Simulation summary

crystal & symmetry & system & method & remark & net spin moment of the cell [μB] & largest spin moment on one atom [μB] \\
\hline
Sb2Se2Te & - & Si substituting for Sb (next to 6 Se) in a sheet, under -1.6% of biaxial strain in its plane, 7.14% Si & DFT-LDA & doubtful: the moment doesn't fit the electron count, so bands are partly filled on this k-mesh & 0.553 & 0.075 \\
SnSSe & P3m1 & Nb substituting for Sn (site 2 of 2), 12.5% Nb & PBE+D3(BJ) & doubtful: the moment doesn't fit the electron count, so bands are partly filled on this k-mesh & 0.556 & 0.181 \\